DFT results

According to AM05, Ta2Ti3CN4 in P3m1 has a magnetic moment of 0.07 Bohr magnetons per atom.

At the LDA level, TiAu3 in Pm-3m shows a magnetic moment of 0.36 Bohr magnetons per atom.

According to PBEsol, CrZnAl2 in I-4m2, no. 119 (same cell size and shape as WZnAl2) has a magnetic moment of 0.00 Bohr magnetons per atom.

According to LDA, WNi in P4/mmm, no. 123 (same cell size and shape as WIr) has a magnetic moment of 0.00 Bohr magnetons per atom.

According to r2SCAN+SOC, Co2Fe3 in C2/m, no. 12 has a magnetic moment of 2.39 Bohr magnetons per atom.

According to r2SCAN, Ba3Ti2Te6 in I4/mmm, no. 139 (remark: doubtful: the cell isn't fully relaxed) has a magnetic moment of 0.18 Bohr magnetons per atom.

At the r2SCAN+rVV10 level, Pd2NiSn in Fm-3m, no. 225 (same cell size and shape as Pd2AgSn) shows a magnetic moment of 0.14 Bohr magnetons per atom.

According to PBEsol+U, PrGaSe2 in Pm, no. 6 has a magnetic moment of 0.50 Bohr magnetons per atom.

At the r2SCAN+SOC level, SmYO2Br2 in Imma, no. 74 ((001)-plane biaxial strain: -1%) shows a magnetic moment of 0.83 Bohr magnetons per atom.

According to optB88-vdW, CrFe2Pd2 in I4/mmm, no. 139 (4.5 GPa) (remark: doubtful) has a magnetic moment of 0.66 Bohr magnetons per atom.

According to mBEEF, CoMn in Pm-3m has a magnetic moment of 2.09 Bohr magnetons per atom.

At the LC-ωPBE level, NaLi2MoF6 in R-3, no. 148 (-1.5% [0001] uniaxial strain) shows a magnetic moment of 0.30 Bohr magnetons per atom.

At the PBEsol level, MnIr2 in Cmmm, no. 65 (+3.6% [010] uniaxial strain) (remark: doubtful: two programs disagree under PBEsol) shows a magnetic moment of 0.76 Bohr magnetons per atom.

At the B1WC level, CuFeI4 in I-4 (remark: not the ground state) shows a magnetic moment of 0.83 Bohr magnetons per atom.

At the PBEsol level, Cs2VMnF6 in Fm-3m, no. 225 shows a magnetic moment of 0.20 Bohr magnetons per atom.

According to optB88-vdW, Rh2Cu3 in I4/mmm, no. 139 (16 GPa) (remark: doubtful) has a magnetic moment of 0.01 Bohr magnetons per atom.

According to SCAN+rVV10, rutile molybdenum(IV) oxide in P42/mnm, no. 136 has a magnetic moment of 0.67 Bohr magnetons per atom.

At the PBEsol+SOC level, VFeCoGa in F-43m, no. 216 shows a magnetic moment of 0.24 Bohr magnetons per atom.

According to PBEsol, MnGa2In6 in P-62m, no. 189 (remark: doubtful: it relaxed to a cell whose proportions differ from the given one's by over 8%) has a magnetic moment of 0.32 Bohr magnetons per atom.

At the LDA level, Cs2RuBr2Cl4 in I4/mmm, no. 139 shows a magnetic moment of 0.22 Bohr magnetons per atom.

At the PBEsol level, CaCrMnP2 in I-4m2 (+3% biaxial strain in the (100) plane, other dimensions held) shows a magnetic moment of 0.62 Bohr magnetons per atom.

According to PBEsol+SOC, Ce3Tl3Se2STe3 in Cm, no. 8 has a magnetic moment of 0.24 Bohr magnetons per atom.

According to PBEsol, BaLa2Mn in R3m has a magnetic moment of 0.33 Bohr magnetons per atom.

According to PBE0-1/3, CsNdO2 in R-3m (at 8 GPa) has a magnetic moment of 0.75 Bohr magnetons per atom.